At the r2SCAN+rVV10 level, BZBP (space group Pmn21) shows a density of 4.39 g/cm³, an energy above competing phases of 2 meV/atom and a cohesive energy of 6.34 eV/atom.
According to r2SCAN+rVV10, YRhO3(102) surface (space group Pnma) has a surface energy of 2.27 J/m².
At the B3LYP level, Ba7VW8O32 (space group P1) shows an energy of formation of -2.83 eV per atom.
According to DFT-r2SCAN, TlAg15Ga16Se24S8(010) surface (space group P1) has a surface energy of 0.47 J/m².
According to DFT-r2SCAN, Ta2RhH2 (space group I4/mmm) has a volume of 10.8 Å³ per atom.
At the DFT-r2SCAN level, Y3MgO(221) surface (space group Pm-3m) shows a work function of 3.34 eV.
At the DFT-HSE06 level, Cs3HTe2 (space group P21/c) shows a calculated band gap of 2.67 eV.
At the r2SCANh level, Bi15InO24 (space group P1) shows a net moment of 0.00 μB per atom.
At the DFT-r2SCAN level, the (110) surface of PrRh2Zn4 (space group P42/mnm) shows a work function of 4.20 eV.
According to DFT-r2SCAN, Sc4CoAs (space group P4/mcc) has an energy of formation of -0.55 eV per atom.
According to r2SCAN+rVV10, CaInBr3 (space group Cmcm) has a bulk modulus of 24 GPa.
At the r2SCAN+rVV10 level, CuCd2GaTe4 (space group I-4) shows a density of 5.91 g/cm³, an energy above competing phases of 12 meV/atom and a cohesive energy of 2.89 eV/atom.